DFT results

| Formula | Space group | Case | Theory | Remark | Result |
|---|---|---|---|---|---|
| Au3NbTe4 | P-43m | - | PET-MAD-S 1.6+D3(BJ) (machine-learned potential) | - | frequency of the lowest Γ-point optical mode (negative values denote imaginary frequencies) 31.98 cm⁻¹ |
| BaCaPtO3 | C2/m | - | hybrid DFT (HSE06) | - | calculated band gap Eg 2.2 eV |
| MgVO3 | Cmcm | under biaxial strain of +1.6% in the (100) plane, other dimensions fixed | PET-OMat-S (machine-learned potential) | - | strain-induced change in total energy 6.143 meV/atom; average in-plane stress (σxx + σyy)/2 (tensile > 0) 4.095 GPa |
| YScPt4Al2 | P-6m2 | - | DFT-PBEsol | - | single-crystal elastic constant C33 216.2 GPa; single-crystal elastic constant C44 54.91 GPa; Poisson's ratio νH in the Hill approximation 0.347; longitudinal wave velocity of the polycrystalline aggregate 4.384 km s⁻¹; polycrystalline transverse sound velocity 2.122 km s⁻¹; elastic Debye temperature θD 273.6 K |
| BaZnCd | C2/m | fixed BaZnIn cell | hybrid DFT (HSE06) | - | density of states N(E) averaged over approximately EF ± 0.2 eV 0.575 states/eV per atom |
| MgHfZn | P4/nmm | - | r²SCAN+SOC | - | V/N 19 Å^3/atom |
| Hg3ZnSeTe3 | Pmm2 | under biaxial strain of +2.4% in the (001) plane, other dimensions fixed | DFT (r2SCAN) | without LO-TO splitting | top zone-centre optical mode 162 cm⁻¹ |
| H4MgCdO4 | P1 | - | DFT-PBEsol | - | bulk modulus K 74 GPa |
| RbLiSnCl6 | P312 | pressurized to 1 GPa | DFT (r2SCAN) | - | static dielectric constant ε0 5 |
| Mo4Ru3Al | P4/mmm | - | HISS | - | V/N 14 Å^3/atom |
| ordered W0.5Mo0.5Pt | I4/mmm | - | DFT (r2SCAN) | - | density of states N(E) averaged over approximately EF ± 0.2 eV 0.719 states/eV per atom; average electron speed at the Fermi level 4.015 10⁵ m/s; Drude ħω_p (rms average over x, y and z) 5.168 eV; Drude plasma frequency for light polarized in the basal plane 5.046 eV; ωp ∥ c 5.404 eV; direction-averaged resistivity scaling figure of merit (ρ0λ) 9.537 10⁻¹⁶ Ω m² |
| LaLuIr4B4N2 | Cmmm | - | DFT (r2SCAN) | - | V/N 12 Å^3/atom |